Computed values

Calculations on Pt₂GeO₆ in C2/m (T = 300 K) with r2SCAN+rVV10 yield an a-axis phonon thermal conductivity κph of 41 W/(m·K), a LTC along the b-axis of 110 W/(m·K) and a lattice part of the thermal conductivity along c of 33 W/(m·K).

Calculations on cubic inverse perovskite Ca₃GeO with r2SCAN (remark: has imaginary modes; without LO-TO splitting) yield a highest optical phonon frequency at Γ of 347 1/cm.

With HSE06 with spin–orbit coupling, we obtain for holes in Sr3P14 in P21/c a thermopower at 300 K for a doping level of 1e+18 cm⁻³ of 680 μV K⁻¹, a thermopower at 300 K for a doping level of 1e+19 cm⁻³ of 482 μV K⁻¹, a thermopower at 300 K for a doping level of 1e+20 cm⁻³ of 287 μV K⁻¹ and a thermopower at 300 K for a doping level of 1e+21 cm⁻³ of 109 μV K⁻¹.

Calculations on BiSnBS₄ in P2₁ with r2SCAN+rVV10 and r2SCAN yield an elastic tensor component C44 of 5.9 GPa, an elastic tensor component C55 of 13.4 GPa, an elastic tensor component C66 of 10.8 GPa, an elastic tensor component C15 of -4.8 GPa, an elastic tensor component C25 of -1.9 GPa and an elastic tensor component C35 of 4.7 GPa.